When GaN (wurtzite), Ca content 16.7% and Ta content 8.33% of cation sites (0 GPa, Ga36Ca8Ta4N48 quasirandom supercell, single configuration) is calculated with r2SCAN+rVV10, the average Bader charge of Ga is 1.64 e, the average Bader charge of Ca is 1.45 e, the average Bader charge of Ta is 2.47 e and the average Bader charge of N is -1.68 e.

When wurtzite GaN with Be on 18.8% of the cation sites and compensating vacancies on 6.25% of the N sites (0 GPa, Ga39Be9N45 quasirandom supercell, single configuration) is calculated with r2SCAN+rVV10, the average Bader charge of Ga is 1.65 e, the average Bader charge of Be is 1.72 e and the average Bader charge of N is -1.77 e.

We ran r2SCAN+rVV10 on GaN (wurtzite), Ca content 8.33% and Ti content 8.33% of cation sites ((0001) film, in-plane biaxial strain -2%, a single quasi-random Ga40Ca4Ti4N48 configuration) and found that its average Bader charge of Ga is 1.66 e, its average Bader charge of Ca is 1.44 e, its average Bader charge of Ti is 2.04 e and its average Bader charge of N is -1.67 e.

We ran r2SCAN+rVV10 on wz-GaN with a cation-site Sc concentration of 41.7% ((0001) film, in-plane biaxial strain +1%, a single quasi-random Ga28Sc20N48 configuration) and found that its average Bader charge of Ga is 1.64 e, its average Bader charge of Sc is 1.89 e and its average Bader charge of N is -1.74 e.

We ran r²SCAN on Ga-Zn-O in the amorphous phase, cation composition Ga:Zn = 2:1 (remark: a learned potential made the glass) and found that its average Bader charge of Ga is 1.96 e, its average Bader charge of Zn is 1.33 e and its average Bader charge of O is -1.31 e.

We ran r2SCAN+rVV10 on wurtzite GaN with Mg on 16.7% of the cation sites and Zr on 16.7% of the cation sites ((0001) film at 0% biaxial strain, one quasi-random Ga32Mg8Zr8N48 cell) and found that its average Bader charge of Ga is 1.64 e, its average Bader charge of Mg is 1.70 e, its average Bader charge of Zr is 2.29 e and its average Bader charge of N is -1.76 e.

We ran r2SCAN+rVV10 on GaN (wurtzite), Sr content 16.7% and Ge content 16.7% of cation sites (0 GPa, Ga32Sr8Ge8N48 quasirandom supercell, single configuration) and found that its average Bader charge of Ga is 1.63 e, its average Bader charge of Sr is 1.45 e, its average Bader charge of Ge is 2.01 e and its average Bader charge of N is -1.67 e.

When wz-GaN with a cation-site Gd concentration of 16.7% ((0001) film, in-plane biaxial strain -2%, a single quasi-random Ga40Gd8N48 configuration) is calculated with r2SCAN+rVV10, the average Bader charge of Ga is 1.64 e, the average Bader charge of Gd is 1.89 e and the average Bader charge of N is -1.68 e.

We ran r2SCAN+rVV10 on wurtzite Ga0.75Sc0.25N with Gd on 2.08% of the cation sites (stress-free, one quasi-random Ga35Sc12GdN48 cell) and found that its average Bader charge of Ga is 1.65 e, its average Bader charge of Sc is 1.89 e, its average Bader charge of Gd is 1.87 e and its average Bader charge of N is -1.71 e.

When planar-constrained hexagonal h-GaN with 8.33% of the cations replaced by B (0% biaxial strain relative to the wurtzite phase's (0001) plane, one Ga44B4N48 SQS cell) is calculated with r2SCAN+rVV10, the average Bader charge of Ga is 1.69 e, the average Bader charge of B is 2.28 e and the average Bader charge of N is -1.74 e.

We ran r²SCAN on a random zinc-blende Ga0.25In0.75As alloy and found that its average Bader charge of Ga is 0.77 e, its average Bader charge of In is 0.84 e and its average Bader charge of As is -0.82 e.

When wz-GaN with a cation-site Y concentration of 8.33% ((0001) film, in-plane biaxial strain -1%, a single quasi-random Ga44Y4N48 configuration) is calculated with r2SCAN+rVV10, the average Bader charge of Ga is 1.66 e, the average Bader charge of Y is 1.99 e and the average Bader charge of N is -1.68 e.

When wurtzite GaN with Ti on 18.8% of the cation sites and compensating vacancies on 6.25% of the cation sites (stress-free, one quasi-random Ga36Ti9N48 cell) is calculated with r2SCAN+rVV10, the average Bader charge of Ga is 1.67 e, the average Bader charge of Ti is 2.03 e and the average Bader charge of N is -1.64 e.

We ran r2SCAN+rVV10 on antipolar orthorhombic (Pbca) ZrO2 with Ga on 3.12% of the cation sites and F on 1.56% of the anion sites (stress-free, one quasi-random Zr31GaO63F cell) and found that its average Bader charge of Ga is 2.02 e, its average Bader charge of Zr is 2.69 e, its average Bader charge of O is -1.34 e and its average Bader charge of F is -0.81 e.

We ran r2SCAN+rVV10 on planar-constrained hexagonal h-GaN with 4.17% of the cations replaced by B (0% biaxial strain relative to the wurtzite phase's (0001) plane, one Ga46B2N48 SQS cell) and found that its average Bader charge of Ga is 1.70 e, its average Bader charge of B is 2.29 e and its average Bader charge of N is -1.72 e.

We ran r2SCAN+rVV10 on monoclinic (P21/c) Hf0.75Zr0.25O2 with Ga on 6.25% of the cation sites and compensating vacancies on 1.56% of the O sites (stress-free, one quasi-random Hf23Zr7Ga2O63 cell) and found that its average Bader charge of Ga is 2.00 e, its average Bader charge of Hf is 2.72 e, its average Bader charge of Zr is 2.68 e and its average Bader charge of O is -1.35 e.

We ran r2SCAN+rVV10 on layered hexagonal (held flat) GaN with Zn on 33.3% of the cation sites and Nb on 16.7% of the cation sites (stress-free, one quasi-random Ga24Zn16Nb8N48 cell) and found that its average Bader charge of Ga is 1.69 e, its average Bader charge of Nb is 2.39 e, its average Bader charge of Zn is 1.13 e and its average Bader charge of N is -1.62 e.

When cubic (zinc blende) GaN with 8.33% cation substitution by Be and 8.33% anion substitution by O (0 GPa, Ga44Be4N44O4 quasirandom supercell, single configuration) is calculated with r2SCAN+rVV10, the average Bader charge of Ga is 1.66 e, the average Bader charge of Be is 1.74 e, the average Bader charge of N is -1.69 e and the average Bader charge of O is -1.44 e.

When GaN (wurtzite), Mg content 25% and Sn content 25% of cation sites (0 GPa, Ga24Mg12Sn12N48 quasirandom supercell, single configuration) is calculated with r2SCAN+rVV10, the average Bader charge of Ga is 1.65 e, the average Bader charge of Mg is 1.70 e, the average Bader charge of Sn is 2.00 e and the average Bader charge of N is -1.75 e.

When monoclinic (P21/c) Hf0.5Zr0.5O2 with Ga on 6.25% of the cation sites and compensating vacancies on 1.56% of the O sites (clamped to the polar phase's (001) plane at +3% biaxial strain, in its own lowest orientation, one quasi-random Hf15Zr15Ga2O63 cell) is calculated with r2SCAN+rVV10, the average Bader charge of Ga is 1.99 e, the average Bader charge of Hf is 2.72 e, the average Bader charge of Zr is 2.68 e and the average Bader charge of O is -1.35 e.

When wurtzite GaN with Sc on 50% of the cation sites ((0001) film at +3% biaxial strain, one quasi-random Ga24Sc24N48 cell) is calculated with r2SCAN+rVV10, the average Bader charge of Ga is 1.63 e, the average Bader charge of Sc is 1.90 e and the average Bader charge of N is -1.77 e.

When layered hexagonal GaN alloyed with Zn and Zr (16.7% and 16.7% of the cation sublattice, respectively), flat layers imposed (0 GPa, Ga32Zn8Zr8N48 quasirandom supercell, single configuration) is calculated with r2SCAN+rVV10, the average Bader charge of Ga is 1.68 e, the average Bader charge of Zn is 1.13 e, the average Bader charge of Zr is 2.32 e and the average Bader charge of N is -1.70 e.

We ran r2SCAN+rVV10 on Ga–Sc co-doped polar o-phase Hf0.5Zr0.5O2 (Pca2_1) with Ga on 3.12% and Sc on 3.12% of cation sites, compensated by vacancies on 1.56% of O sites (0 GPa, Hf15Zr15GaScO63 quasirandom supercell, single configuration) and found that its average Bader charge of Ga is 1.99 e, its average Bader charge of Hf is 2.73 e, its average Bader charge of Zr is 2.69 e, its average Bader charge of Sc is 2.13 e and its average Bader charge of O is -1.35 e.

We ran r2SCAN+rVV10 on sphalerite-type GaN with Mg and Nb occupying 16.7% and 8.33% of the cation sublattice, respectively (0 GPa, Ga36Mg8Nb4N48 quasirandom supercell, single configuration) and found that its average Bader charge of Ga is 1.63 e, its average Bader charge of Nb is 2.34 e, its average Bader charge of Mg is 1.69 e and its average Bader charge of N is -1.70 e.

We ran r2SCAN+rVV10 on wz-GaN with a cation-site Lu concentration of 8.33% ((0001) film, in-plane biaxial strain 0%, a single quasi-random Ga44Lu4N48 configuration) and found that its average Bader charge of Ga is 1.66 e, its average Bader charge of Lu is 1.96 e and its average Bader charge of N is -1.68 e.

We ran r2SCAN+rVV10 on ZrO2:Ga (Pca2₁, 6.25% cation-site substitution, 1.56% of O sites vacant for charge balance) ((001) film, in-plane biaxial strain -1%, a single quasi-random Zr30Ga2O63 configuration) and found that its average Bader charge of Ga is 2.01 e, its average Bader charge of Zr is 2.69 e and its average Bader charge of O is -1.34 e.

We ran r²SCAN on a random zinc-blende GaAs0.75P0.25 alloy and found that its average Bader charge of Ga is 0.81 e, its average Bader charge of P is -0.91 e and its average Bader charge of As is -0.78 e.

When layered hexagonal (held flat) GaN with Zn on 16.7% of the cation sites and Ti on 16.7% of the cation sites (stress-free, one quasi-random Ga32Zn8Ti8N48 cell) is calculated with r2SCAN+rVV10, the average Bader charge of Ga is 1.70 e, the average Bader charge of Zn is 1.15 e, the average Bader charge of Ti is 2.06 e and the average Bader charge of N is -1.67 e.

We ran r2SCAN+rVV10 on HfO2:Ga (Pca2₁, 18.8% cation-site substitution, 4.69% of O sites vacant for charge balance) (0 GPa, Hf26Ga6O61 quasirandom supercell, single configuration) and found that its average Bader charge of Ga is 1.99 e, its average Bader charge of Hf is 2.72 e and its average Bader charge of O is -1.36 e.

We ran r2SCAN+rVV10 on rock salt GaN with Mg on 8.33% of the cation sites and O on 8.33% of the anion sites (stress-free, one quasi-random Ga44Mg4N44O4 cell) and found that its average Bader charge of Ga is 1.76 e, its average Bader charge of Mg is 1.73 e, its average Bader charge of N is -1.78 e and its average Bader charge of O is -1.50 e.

When wz-GaN with a cation-site In concentration of 8.33% ((0001) film, in-plane biaxial strain -3%, a single quasi-random Ga44In4N48 configuration) is calculated with r2SCAN+rVV10, the average Bader charge of Ga is 1.67 e, the average Bader charge of In is 1.58 e and the average Bader charge of N is -1.67 e.

We ran r2SCAN+rVV10 on Ga/Ta co-doped tetragonal ZrO2 (P42/nmc) with 6.25% Ga and 6.25% Ta on the cation sites (0 GPa, Zr28Ga2Ta2O64 quasirandom supercell, single configuration) and found that its average Bader charge of Ga is 2.00 e, its average Bader charge of Zr is 2.69 e, its average Bader charge of Ta is 3.04 e and its average Bader charge of O is -1.34 e.